DFT results

Within DFT-PBE, Ta2NbSi6 [C222, orthorhombic] (+0.8% biaxial strain in the (001) plane) is found to have a length of lattice vector a of 4.845 Å, a unit cell dimension b of 8.396 Å, a c lattice constant of 6.582 Å, a ρ_calc of 7.730 g/cc, a ⟨dNN⟩ of 2.584 Å and a shortest Nb nearest-neighbour distance of 2.616 Å.
GaAl2P2As [Imm2, orthorhombic] was studied in DFT-PBEsol, where its length of lattice vector a equals 3.916 Å, its unit cell dimension b equals 11.73 Å, its c lattice constant equals 5.525 Å, its ρ_calc equals 3.408 g/cc and its ⟨dNN⟩ equals 2.377 Å.